DFT results

| Formula | Symmetry | System | Theory | Remark | E_surf [J/m2] |
|---|---|---|---|---|---|
| Zn2HfO4(100) surface | C2/m | - | r²SCAN | - | 0.60 |
| Mg2CdTeSe2 | P3m1 | (11-20) surface | r2SCAN+rVV10 | - | 0.48 |
| CsHgHF6(110) surface | Cm | - | r²SCAN | - | 0.19 |
| La24In7BO48(111) surface | Cm | - | r²SCAN | may be polar | 1.03 |
| ScMg2Ag(311) surface | F-43m | - | r²SCAN | - | 1.17 |
| ZrAl2(210) surface | Fd-3m | - | r²SCAN | - | 1.88 |
| ThNi5Si3(113) surface | Cmcm | no spin | r²SCAN | - | 1.89 |
| Ga3AsTeSe2(010) surface | Cm | - | r2SCAN+rVV10 | - | 0.55 |
| Nd2Ni12P7(12-31) surface | P-6 | no spin | r²SCAN | - | 1.29 |
| LaAg3Au(201) surface | P2_1/m | - | r²SCAN | - | 0.89 |
| BaSr3Sb2O(101) surface | I4mm | - | r2SCAN+rVV10 | - | 0.79 |
| KCd2Ge2(102) surface | I4/mmm | - | r²SCAN | - | 0.58 |
| Pb7Sn8NbTe16(11-1) surface | Cm | - | r2SCAN+rVV10 | - | 0.36 |
| Sc6Sb5Se(131) surface | C2/m | - | r²SCAN | - | 0.54 |
| NaInCl4(100) surface | C2/m | - | r2SCAN+rVV10 | - | 0.09 |
| Sc5Rh2Ga4(110) surface | Pbam | - | r²SCAN | - | 1.54 |
| ZrAu(100) surface | P4/mmm | - | r2SCAN+rVV10 | - | 1.99 |
| Sc3AsTe3(411) surface | I4_132 | - | r2SCAN+rVV10 | - | 0.76 |
| Hg8Cd7NiO16 | C2/m | (20-1) surface | r²SCAN | - | 0.44 |
| MgBeTe2(100) surface | I-42d | - | r²SCAN | - | 0.54 |
| CuIn5Se4S4(100) surface | F-43m | - | r²SCAN | - | 0.37 |
| Ag16Al16Te7Se24S(100) surface | C2 | - | r²SCAN | - | 0.37 |
| Mn3FeSi4(11-20) surface | R3 | - | r²SCAN | - | 1.78 |
| Ni7Ge4(141) surface | Imm2 | no spin | r²SCAN | - | 1.59 |